DFT results

a bilayer of H-WSeTe (Se-W-Te from the bottom) in AbA AcA stacking (sites lettered from the bottom, anions in capitals) was studied in r2SCAN+rVV10 (remark: not checked against measurements), where its total energy minus that of the AbA BaB stacking sequence equals 81.68 meV per unit cell, its d_int (distance between the layers' facing atomic planes) equals 4.013 Å and its potential step (top vacuum minus bottom vacuum) equals 1416.7 mV.